SmNi9In2 (P4/mbm): calculated and measured properties

Lattice constant c. Calculations give 4.855 Å with PBE. Experiment gives 4.83 Å (YNi9In2 type).

Lattice constant a. Calculations give 8.245 Å with PBE. Measurements give 8.236 Å (YNi9In2 type).